| Compound | System | Method | Remark | Result |
|---|---|---|---|---|
| P2O5-SiO2 glass with an atomic ratio Si:P of 8:1 (model composition Si<sub>32</sub>P<sub>4</sub>O<sub>74</sub>) | one Ar atom, at one supercell's bottleneck, ringed by 11 Si, 1 P and 12 O atoms and centred 2.11 Å from the nearest atom of the empty host, with a closest Ar–O contact of 2.59 Å | rev-vdW-DF2 on r2SCAN+rVV10 geometries | not checked against measurements; the glass is a bond-switching model | percolation barrier for permeation through the glass, measured from the free gas 1.15 eV; diffusion activation energy E<sub>D</sub> (maximum along the most favourable pathway through the glass, measured from the most stable site) 1.41 eV |
| amorphous Si4O5N2 | one Kr atom, at one cell's bottleneck, in a ring of 7 Si, 3 N and 4 O atoms, centred 2.1 Å from the nearest atom of the undisturbed glass, closest contact Kr to O 2.56 Å | PBE0-D3(BJ) on r2SCAN+rVV10 geometries | not checked against measurements; a learned potential made the glass | percolation barrier for permeation through the glass, measured from the free gas 3.43 eV; diffusion activation energy E<sub>D</sub> (maximum along the most favourable pathway through the glass, measured from the most stable site) 3.28 eV |
| densified amorphous SiO<sub>2</sub> network | one HCl molecule, one amorphous cell, at its Si8O8 ring bottleneck, nearest atom 1.77 Å from the center in the gas-free matrix, minimum penetrant–matrix distance H–O 1.71 Å | rev-vdW-DF2 on r2SCAN+rVV10 geometries | not checked against measurements; the glass is a bond-switching model; for the intact gas, which may also react with the glass | percolation barrier for permeation through the glass, measured from the free gas 2.17 eV; diffusion activation energy E<sub>D</sub> (maximum along the most favourable pathway through the glass, measured from the most stable site) 2.34 eV |
| a-SiOCN (11 at.% H, Si<sub>40</sub>O<sub>40</sub>N<sub>18</sub>C<sub>10</sub>H<sub>14</sub> supercell) | one Ar atom | rev-vdW-DF2 on r2SCAN+rVV10 geometries | not checked against measurements; the glass is a bond-switching model | median E<sub>a</sub> for permeation (highest transition state on the easiest route through the glass vs. the free gas, n = 5 cells) 1.18 eV; 5-cell median of the bottleneck energy on the easiest diffusion path through the glass, relative to the most stable site 1.45 eV |
| silicon oxycarbide (amorphous, 9 at% C, 0 at% H, model formula Si<sub>42</sub>C<sub>10</sub>O<sub>64</sub>) | one CO molecule, one amorphous cell, at its Si9O9 ring bottleneck, nearest atom 2.43 Å from the center in the gas-free matrix, minimum penetrant–matrix distance C–O 2.55 Å | r2SCAN on r2SCAN+rVV10 geometries | not checked against measurements; the glass is a bond-switching model; for the intact gas, which may also react with the glass | percolation barrier for permeation through the glass, measured from the free gas 0.46 eV; diffusion activation energy E<sub>D</sub> (maximum along the most favourable pathway through the glass, measured from the most stable site) 0.57 eV |
| hydrogenated a-C containing 36 atom % H (C<sub>96</sub>H<sub>54</sub> supercell) | one N2 molecule, one cell's permeation bottleneck, inside a ring of 26 C, center 1.4 Å from the nearest original glass atom position, tightest contact 1.69 Å from N to H | PBE0-D3(BJ) on r2SCAN+rVV10 geometries | not checked against measurements; the glass is a bond-switching model; for the intact gas, which may also react with the glass | percolation barrier for permeation through the glass, measured from the free gas 2.27 eV; diffusion activation energy E<sub>D</sub> (maximum along the most favourable pathway through the glass, measured from the most stable site) 2.55 eV |
| amorphous TiO2 | one He atom | rev-vdW-DF2 on r2SCAN+rVV10 geometries | not checked against measurements; a learned potential made the glass; in some cells what the saddle joins is unconfirmed, or the barrier is only a lower bound for its path | median E<sub>a</sub> for permeation (highest transition state on the easiest route through the glass vs. the free gas, n = 5 cells) 1.33 eV; 5-cell median of the bottleneck energy on the easiest diffusion path through the glass, relative to the most stable site 1.15 eV |
| HfSiO<sub>4</sub> glass | one Ar atom, at one supercell's bottleneck, ringed by 3 Hf, 2 Si and 5 O atoms and centred 2.04 Å from the nearest atom of the empty host, with a closest Ar–O contact of 2.58 Å | PBE0-D3(BJ) on r2SCAN+rVV10 geometries | not checked against measurements; a learned potential made the glass | percolation barrier for permeation through the glass, measured from the free gas 2.36 eV; diffusion activation energy E<sub>D</sub> (maximum along the most favourable pathway through the glass, measured from the most stable site) 2.31 eV |
| Si<sub>44</sub>N<sub>62</sub>H<sub>26</sub> supercell representing amorphous SiN:H with 20 at% H | one Ar atom | rev-vdW-DF2 on r2SCAN+rVV10 geometries | not checked against measurements; the glass is a bond-switching model | median E<sub>a</sub> for permeation (highest transition state on the easiest route through the glass vs. the free gas, n = 5 cells) 3.11 eV; 5-cell median of the bottleneck energy on the easiest diffusion path through the glass, relative to the most stable site 2.58 eV |
| Si<sub>32</sub>C<sub>16</sub>O<sub>48</sub>H<sub>32</sub> supercell representing OSG (SiCOH) with one CH<sub>2</sub> bridge per three oxygen bridges | one Ne atom, one amorphous cell, at its Si7O7 ring bottleneck, nearest atom 2.46 Å from the center in the gas-free matrix, minimum penetrant–matrix distance Ne–O 2.57 Å | rev-vdW-DF2 on r2SCAN+rVV10 geometries | not checked against measurements; the glass is a bond-switching model | percolation barrier for permeation through the glass, measured from the free gas 0.21 eV; diffusion activation energy E<sub>D</sub> (maximum along the most favourable pathway through the glass, measured from the most stable site) 0.28 eV |
| sp²-bonded amorphous BN | one Kr atom, at the bottleneck of one cell, in a ring of 7 B and 7 N atoms, centered 0.92 Å from the nearest atom of the unperturbed glass, shortest contact Kr–B 1.93 Å | PBE0-D3(BJ) on r2SCAN+rVV10 geometries | not checked against measurements; the glass is a bond-switching model; bonds of the glass change | percolation barrier for permeation through the glass, measured from the free gas 6.27 eV; diffusion activation energy E<sub>D</sub> (maximum along the most favourable pathway through the glass, measured from the most stable site) 6.48 eV |
| Si<sub>3</sub>N<sub>4</sub> glass | one Ne atom, one amorphous cell, at its Si6N6 ring bottleneck, nearest atom 1.69 Å from the center in the gas-free matrix, minimum penetrant–matrix distance Ne–N 2.15 Å | r2SCAN on r2SCAN+rVV10 geometries | not checked against measurements; a learned potential made the glass; bonds of the glass change; the top is approximate, as no saddle converged | percolation barrier for permeation through the glass, measured from the free gas 4.57 eV; diffusion activation energy E<sub>D</sub> (maximum along the most favourable pathway through the glass, measured from the most stable site) 4.29 eV |